## Ra2AcTaO6 (R3)
r2SCANh results
theoretical least direct gap: 5.02 eV
density: 8.88 g/cm³
energy above competing phases: 102 meV/atom

## PbAu2S2 (C2/c, #15)
optB86b-vdW results
net magnetic moment: 0.00 μB per atom

## Lu2Hf4O11 (Cm, #8)
DD-r2SCANH with spin-orbit coupling results
excess of the least direct gap over the band gap by DD-r2SCANH: 0.07 eV

## CaAuIn2 (Cmcm)
PBE results
formation energy: -0.54 eV per atom